Formula	System	Theory	Remark	Result
the reaction CCHCHC* → CHCHC* + C* on Rh(111)	-	RPBE//rev-vdW-DF2	not checked against measurements	reaction energy with each species adsorbed separately 0.59 eV
the reaction HCOOH* → HCOO* + H* on Mo(110) precovered with 2.7 CH2CHCH2 per nm²	1.12 nm² cell	RPBE//rev-vdW-DF2	not checked against measurements	reaction energy with each species adsorbed separately -1.35 eV
amorphous SiO2 with 4.1 OH/nm²	reaction [C5H7O2]* + MoF6 → F* + [C5H7O2]MoF5* at a full inhibitor layer of acetylacetone (enol) (bound by Hacac → C5H7O2* + H*; 0.7 per nm²), 1.45 nm² supercell	r2SCAN+rVV10	not checked against measurements; a product has no bond to the surface, and might desorb; one patch of a glass that a learned potential made; other bonds change too; the slab has a lower form	ΔE, separated reactants → adsorbed products -0.89 eV
the reaction MoCl3* → MoCl2* + Cl* on Si-terminated hexagonal MoSi2(10-11)	-	r2SCAN+rVV10//rev-vdW-DF2	this method puts whole depositions too far uphill; the surface itself rearranges; a bond is so stretched that an adsorbate may be little more than its pieces	reaction energy with each species adsorbed separately -0.90 eV
the reaction Ru(dmpd)* + O* → Ru(CH3C(CH)CHC(CH2)CH3)* + OH* on Ru(10-15)	dmpd: 2,4-dimethylpentadienyl	optB88-vdW//rev-vdW-DF2	this method puts whole depositions too far uphill	reaction energy with each species adsorbed separately 0.02 eV
W(110) (clean surface)	reaction [S]* + ZrCl4 → Cl* + [S]ZrCl3* at a full inhibitor layer of butanethiol (bound by BuSH → C4H9* + S* + ½ H2; 2.7 per nm²), 1.48 nm² supercell	rev-vdW-DF2//r2SCAN+rVV10	not checked against measurements	ΔE, separated reactants → adsorbed products -0.61 eV; ΔE_rxn (separated reactants → separated products) 3.99 eV
reaction Al(CH3CH(CH2)CH3)3* → Al(CH3CH(CH2)CH3)2* + CH3CH(CH2)CH3* on Al-terminated γ-TiAl(110)	-	optB88-vdW//rev-vdW-DF2	this method puts whole depositions too far uphill	reaction energy with each species adsorbed separately -0.35 eV
SiBr2CH3(ads) → SiBrCH3(ads) + Br(ads) on Si-terminated C54-phase TiSi2(111)	-	RPBE//rev-vdW-DF2	not checked against measurements	reaction energy with each species adsorbed separately -0.12 eV
otherwise adsorbate-free Si(001)-(2×1)	reaction SiH2Cl* → SiHCl* + H* (decomposition of an adsorbed fragment; the group's H moves to a surface Si atom that is three or more bonds from its site, and its Si atom bonds to a surface Si atom that is two bonds from its site) at the two atoms of one dimer (Ge-SiH2Cl and Ge-Cl), 2.36 nm² surface cell	RPBE//r2SCAN+rVV10	not checked against measurements; other bonds change too	energy of reaction -0.68 eV